- clean Si(001) 2×1, reaction NH3(g) → NH2* + H* (dissociative adsorption) at the two atoms of one dimer (bare Si and bare Si), periodic surface cell, 2.36 nm²: RPBE//r2SCAN+rVV10 (remark: not checked against measurements) adsorption energy before reaction (negative if bound) -1.09 eV, energy of the product relative to the separated reactants -1.71 eV